Calculated properties

With r²SCAN + dilute-defect thermodynamics, we obtain for Va$_{\mathrm{Ru}}$ in cubic RuSi (ruthenium monosilicide) in Pm$\bar{3}$m (remark: this method missed its lab check on diffusion in compounds) an E$_{f}$^eff (300 °C, stoichiometric) of 0.46 eV, an apparent activation energy of defect formation at 300 °C for a 0.2 at.% Ru excess of 0.90 eV and an apparent activation energy of defect formation at 300 °C for a 0.2 at.% Si excess of 0.01 eV.
With r²SCAN + dilute-defect thermodynamics, we obtain for Al$_{\mathrm{Mo}}$ in rhombohedral Al$_{5}$Mo in R$\bar{3}$c (remark: not checked against measurements) an E$_{f}$^eff (300 °C, stoichiometric) of 0.93 eV, an apparent activation energy of defect formation at 300 °C for a 0.2 at.% Al excess of 0.00 eV and an apparent activation energy of defect formation at 300 °C for a 0.2 at.% Mo excess of 3.32 eV.
With r²SCAN + dilute-defect thermodynamics, we obtain for Va$_{\mathrm{Al}}$ in tetragonal Al$_{3}$Nb (niobium trialuminide) in I4/mmm (site with mult. 2, site symm. 4/mmm, Al3Ti-type (D0_22) structure) (remark: this method missed its lab check on diffusion in compounds) an E$_{f}$^eff (300 °C, stoichiometric) of 2.08 eV, an apparent activation energy of defect formation at 300 °C for a 0.2 at.% Al excess of 2.70 eV and an apparent activation energy of defect formation at 300 °C for a 0.2 at.% Nb excess of 1.61 eV.
With PBEsol + dilute-defect thermodynamics, we obtain for interstitial Hf in HfAl in Cmcm (in an open site, not as a dumbbell, lowest such form found) (remark: not checked against measurements) an E$_{f}$^eff (300 °C, stoichiometric) of 3.94 eV, an apparent activation energy of defect formation at 300 °C for a 0.2 at.% Al excess of 4.52 eV and an apparent activation energy of defect formation at 300 °C for a 0.2 at.% Hf excess of 3.35 eV.
Calculations on Ta on Si's site paired with interstitial Si in Ta2Si in I4/mcm (lowest such form found) with r²SCAN + dilute-defect thermodynamics (remark: not checked against measurements) yield an E$_{f}$^eff (300 °C, stoichiometric) of 7.52 eV, an apparent activation energy of defect formation at 300 °C for a 0.2 at.% Si excess of 8.43 eV and an apparent activation energy of defect formation at 300 °C for a 0.2 at.% Ta excess of 6.31 eV.
Calculations on Pt vacancy in PtAl2 in Fm-3m with PBEsol + dilute-defect thermodynamics (remark: the same calculation in r2SCAN missed its lab check on diffusion in compounds) yield an E$_{f}$^eff (300 °C, stoichiometric) of 1.59 eV, an apparent activation energy of defect formation at 300 °C for a 0.2 at.% Al excess of 0.88 eV and an apparent activation energy of defect formation at 300 °C for a 0.2 at.% Pt excess of 1.95 eV.
With RPBE + dilute-defect thermodynamics, we obtain for Va$_{\mathrm{Si}}$ in tetragonal Hf$_{2}$Si (dihafnium silicide) in I4/mcm (remark: the same calculation in r2SCAN missed its lab check on diffusion in compounds) an E$_{f}$^eff (300 °C, stoichiometric) of 2.45 eV, an apparent activation energy of defect formation at 300 °C for a 0.2 at.% Hf excess of 0.03 eV and an apparent activation energy of defect formation at 300 °C for a 0.2 at.% Si excess of 4.08 eV.
With r²SCAN + dilute-defect thermodynamics, we obtain for Al$_{\mathrm{i}}$ in tetragonal Al$_{4}$Ca in I4/mmm (most stable open-site configuration found, dumbbells excluded) (remark: not checked against measurements) an E$_{f}$^eff (300 °C, stoichiometric) of 2.06 eV, an apparent activation energy of defect formation at 300 °C for a 0.2 at.% Al excess of 1.87 eV and an apparent activation energy of defect formation at 300 °C for a 0.2 at.% Ca excess of 2.63 eV.
Calculations on interstitial Sc in ScSi in Cmcm (in an open site, not as a dumbbell, lowest such form found) with r²SCAN + dilute-defect thermodynamics (remark: not checked against measurements) yield an E$_{f}$^eff (300 °C, stoichiometric) of 5.76 eV, an apparent activation energy of defect formation at 300 °C for a 0.2 at.% Sc excess of 3.65 eV and an apparent activation energy of defect formation at 300 °C for a 0.2 at.% Si excess of 7.25 eV.
Calculations on Al on Sc's site in Al3Sc in Pm-3m with PBEsol + dilute-defect thermodynamics (remark: not checked against measurements) yield an E$_{f}$^eff (300 °C, stoichiometric) of 1.70 eV, an apparent activation energy of defect formation at 300 °C for a 0.2 at.% Al excess of -0.01 eV and an apparent activation energy of defect formation at 300 °C for a 0.2 at.% Sc excess of 3.35 eV.
With PBEsol + dilute-defect thermodynamics, we obtain for Al_Cu–Cu_i complex in monoclinic CuAl in C2/m (most stable of the geometries considered, cell choice having 125° between the a and c axes) (remark: not checked against measurements) an E$_{f}$^eff (300 °C, stoichiometric) of 0.96 eV, an apparent activation energy of defect formation at 300 °C for a 0.2 at.% Al excess of 0.66 eV and an apparent activation energy of defect formation at 300 °C for a 0.2 at.% Cu excess of 1.16 eV.
Calculations on Rh on Al's site in RhAl in Pm-3m with PBEsol + dilute-defect thermodynamics (remark: not checked against measurements) yield an E$_{f}$^eff (300 °C, stoichiometric) of 2.29 eV, an apparent activation energy of defect formation at 300 °C for a 0.2 at.% Al excess of 4.15 eV and an apparent activation energy of defect formation at 300 °C for a 0.2 at.% Rh excess of 0.37 eV.
Calculations on Ti$_{\mathrm{Al}}$ in orthorhombic Al$_{2}$Ti in Cmmm (mmm site (multiplicity 2), lowest such form found, a shorter than b) with RPBE + dilute-defect thermodynamics (remark: not checked against measurements) yield an E$_{f}$^eff (300 °C, stoichiometric) of 1.06 eV, an apparent activation energy of defect formation at 300 °C for a 0.2 at.% Al excess of 2.13 eV and an apparent activation energy of defect formation at 300 °C for a 0.2 at.% Ti excess of -0.01 eV.
With RPBE + dilute-defect thermodynamics, we obtain for Al on Pt's site paired with interstitial Pt in PtAl in P213 (lowest such form found) (remark: not checked against measurements) an E$_{f}$^eff (300 °C, stoichiometric) of 4.19 eV, an apparent activation energy of defect formation at 300 °C for a 0.2 at.% Al excess of 3.11 eV and an apparent activation energy of defect formation at 300 °C for a 0.2 at.% Pt excess of 4.89 eV.
With PBEsol + dilute-defect thermodynamics, we obtain for Pd$_{\mathrm{i}}$ in hexagonal Pd$_{2}$Si (palladium silicide) in P$\bar{6}$2m (most stable open-site configuration found, dumbbells excluded) (remark: not checked against measurements; the crystal distorts easily, so it may depend on the cell) an E$_{f}$^eff (300 °C, stoichiometric) of 0.88 eV, an apparent activation energy of defect formation at 300 °C for a 0.2 at.% Pd excess of 0.29 eV and an apparent activation energy of defect formation at 300 °C for a 0.2 at.% Si excess of 1.28 eV.
With PBEsol + dilute-defect thermodynamics, we obtain for Al$_{\mathrm{Lu}}$ in cubic Al$_{3}$Lu in Pm$\bar{3}$m (remark: not checked against measurements) an E$_{f}$^eff (300 °C, stoichiometric) of 1.59 eV, an apparent activation energy of defect formation at 300 °C for a 0.2 at.% Al excess of 0.00 eV and an apparent activation energy of defect formation at 300 °C for a 0.2 at.% Lu excess of 3.66 eV.